Computed values

Crystal, Symmetry, Theory, Volume per atom [Å³/atom]
Al4BSb5, R3m, GGA-PBEsol, 26.9
ordered Mo0.5W0.5C, P-1, r²SCAN, 11.3